Computed values

AMSET without the carriers' screening of phonons (r2SCAN's bands fitted to HSE06's, with spin-orbit coupling) predicts that Ag₂MgGeTe₄ (space group #82) has an n-type Seebeck coefficient S (10¹⁹ cm⁻³, 600 K, AMSET) of -317 μV K⁻¹ and an intrinsic electron–polar-phonon scattering rate at 600 K of 45.3 per ps.
r2SCAN meta-GGA gives potassium dicyanamide (KC₂N₃) (space group #14) a ΔE_f of -0.26 eV/atom.